1. rock-salt SrPo: a search for surface states (r2SCAN+rVV10) calculated energy depth to which empty surface states extend into the bandgap 0.00 eV, calculated intrusion of filled surface bands into the bulk gap 0.00 eV, calculated total in-gap energy width of surface states 0.00 eV